Calculated properties

Q: What does r²SCAN+SOC give for monoclinic SnSc<sub>2</sub>S<sub>4</sub> (space group C2/m)?
A: The volume is 23.5 Å3/atom.

Task: estimate the GGA-PBEsol result for cubic Al<sub>2</sub>CoFe (space group Fm-3m) (at 15 GPa).
Answer: volume 10.6 Å3/atom

Task: estimate the HSE result for Cd2Sn2AsP3 (space group C2).
Answer: volume 26.2 Å3/atom

Task: estimate the MACE-MPA-0 (machine-learned potential) result for CrNi5 (space group P4/mmm).
Answer: volume 11.0 Å3/atom